Calculated properties

rubidium lead titanium oxide Rb2PbTi2O6 [I4/mmm]
functional: DFT-r2SCAN
magnetic moment: 0.00 μB/atom

CrHf11Mg12B47C [Cm]
functional: DFT-PBEsol
magnetic moment: 0.00 μB/atom

NaPd5 [P6/mmm]
functional: DFT-r2SCAN
magnetic moment: 0.00 μB/atom

La2TiO5 [P21/c]
functional: DFT-HSE06
magnetic moment: 0.00 μB/atom

Ag16Cd7TcSi8Te8Se24 [Cm]
functional: r2SCAN+rVV10
magnetic moment: 0.00 μB/atom

Cu4Hf8NaSi8As4Te2Se2Cl [I4/mmm]
functional: r2SCAN+rVV10
magnetic moment: 0.00 μB/atom

rubidium germanium chloride (RbGeCl3) [Pna21]
functional: r2SCAN+rVV10
magnetic moment: 0.00 μB/atom

Ba2O4H2 [C2/m]
functional: DFT-r2SCAN
magnetic moment: 0.00 μB/atom

hexagonal GeSb4Te7 [P-3m1]
functional: r2SCAN+D4
magnetic moment: 0.00 μB/atom

zinc scandium telluride Zn4ScTe6 [C2/m]
functional: r2SCAN+rVV10
magnetic moment: 0.00 μB/atom

Bi4PtRh3SrK [P4/nmm]
functional: r2SCAN+rVV10
magnetic moment: 0.00 μB/atom

calcium zinc palladium oxide Ca7Zn8PdO16 [Pmn21]
functional: r2SCANh
magnetic moment: 0.00 μB/atom

platinum lead telluride Pt2PbTe [P-6m2]
functional: DFT-r2SCAN
magnetic moment: 0.00 μB/atom

strontium nickel silicide SrNi7Si3 [P4/nmm]
functional: DFT-r2SCAN
magnetic moment: 0.00 μB/atom

rubidium perchlorate (RbClO4) [P6222]
functional: r2SCAN+rVV10
magnetic moment: 0.00 μB/atom

BiTa6O30As5 [P2]
functional: r2SCAN+rVV10
magnetic moment: 0.00 μB/atom

AlSiTe3 [P-31m]
functional: r2SCAN+D4
magnetic moment: 0.00 μB/atom

MgHf2ZnAl8 [Pmmm]
functional: DFT-r2SCAN
magnetic moment: 0.00 μB/atom

calcium bismuth oxide CaBi2O6 [P-31m]
functional: DFT-HSE06
magnetic moment: 0.00 μB/atom

cesium tin telluride Cs2SnTe3 [P-1]
functional: DFT-r2SCAN
magnetic moment: 0.00 μB/atom

NbFeSb [F-43m]
functional: DFT-r2SCAN
magnetic moment: 0.00 μB/atom

sodium barium calcium phosphide Na3Ba24Ca46P47 [P31m]
functional: DFT-r2SCAN
magnetic moment: 0.00 μB/atom

CuAg2AsS4 [Pmn21]
functional: DFT-r2SCAN
magnetic moment: 0.00 μB/atom

MgSnF4 [C2]
functional: r2SCAN+rVV10
magnetic moment: 0.00 μB/atom